Calculated properties

Formula & Symmetry & System & Method & Remark & Calculated bandgap energy [eV] \\
\hline
Pb3SnSeTe2S & C2 & - & DFT-HSE06 & doubtful: the cells may differ in a second way, such as a distortion that only some of them made, so their differences needn't come from the stated change & 0.7 \\
ZrNbGaC & P3m1, trigonal & - & r2SCAN+rVV10 & - & 0.0 \\
TlGaF6 & R-3 & on the lattice of InGaF6 & DFT-HSE06 & - & 5.0 \\
La₂OsRhSi₄ & Amm2, orthorhombic & uniaxial strain ∥ [100]: -2% & DFT-r2SCAN & - & 0.0 \\
Hf₂TiSSe₅ & P3m1, trigonal & biaxially strained by +1% in the (0001) plane & HSE06+D3 & - & 0.7 \\
Sc₃Ni₂Cd & P4/mmm, tetragonal & - & DFT-PBEsol & - & 0.0 \\
W₂SO₅ & P4mm, tetragonal & - & DFT-HSE06 & - & 1.6 \\
LiH₂I & P2₁/m, monoclinic & biaxially strained by -0.75% in the (001) plane & DFT (LDA) & - & 4.6 \\
Hg₃STe₂ & C2, monoclinic & ordered C2 structure with 38% unlike-atom pairs & PBEsol+D3(BJ) & doubtful: it relaxed to a cell whose proportions differ from the given one's by over 8% & 0.1 \\
LaAuS2 & Pnnm & - & DFT-HSE06 & - & 2.4 \\
KTlBiH & P3m1 & on the lattice of KInBiH & DFT-PBEsol & - & 0.0 \\
W₄Ru₅Ag & C2/m, monoclinic & same cell size and shape as Nb₄Ru₅Ag & HISS & - & 0.0 \\
RePd₅ & Cmmm, orthorhombic & biaxially strained by -1.2% in the (001) plane & optPBE-vdW & - & 0.0 \\
Fe₂YO & Imma, orthorhombic & uniaxial strain ∥ [010]: -0.5% & PBEsol+DMFT & - & 0.0 \\
In₂PbFeCl₆ & R3̄, rhombohedral & -2.4% uniaxial deformation along [112̄0], cell otherwise fixed & DFT-PBEsol & - & 0.0 \\
TaRu₂In & Fm3̄m, cubic & +2.25% [110]/[001] shear strain & DFT-HSE06 & doubtful & 0.2 \\
Fe₄RhGa₅ & P4/mmm, tetragonal & - & DFT (LDA) & - & 0.0 \\
Hf₃Si₂GeN₈ & Cm, monoclinic & under an applied pressure of 10 GPa & DFT-r2SCAN & - & 1.1 \\
CdI2-type HfTe₂ & - & +2.25% [11̄00]/[112̄0] shear strain & HSE06+D3(BJ) & - & 0.0 \\
Mg₅ZnSSe₅ & R3, rhombohedral & - & GW (G0W0@r2SCAN) & - & 4.2 \\
HgInTeI & P3m1, trigonal & - & DD-RSH-CAM & - & 1.7 \\
HfZr₂PtAu₂Al₃ & Amm2, orthorhombic & - & optB88-vdW & - & 0.0 \\
C₁₀H₁₀Br₆IN₂P & C2/m, monoclinic & - & HSE06+D3(BJ) & - & 1.7 \\
C₄H₆S & C2/c, monoclinic & - & HSE06+D3(BJ) & - & 3.1 \\
Zr₆CrSb₂ & P6̄2m, hexagonal & uniaxial strain ∥ [11̄00]: -0.5% & DFT-HSE06 & - & 0.0 \\
YScIn₂N₄ & R3m, rhombohedral & - & DFT-PBEsol & - & 1.0 \\
WTi₂O₆ & P3̄1m, trigonal & - & TM & - & 0.0 \\
YAuSnS₃ & Cmcm, orthorhombic & biaxially strained by +1.5% in the (001) plane & DFT-r2SCAN & - & 1.2 \\
Cu₂In₂Te₃S & C2, monoclinic & - & WC & doubtful: the gap is so narrow that the bands may be crossed or inverted & 0.1 \\
In2Si2O7 & P21/m & -0.75% uniaxial strain along [100] & MS0 & - & 3.0 \\
V₃Co₂ & C2/c, monoclinic & - & DFT-r2SCAN & - & 0.0 \\
Ag₃Au₃In₂ & C2, monoclinic & - & DFT-PBEsol & - & 0.0 \\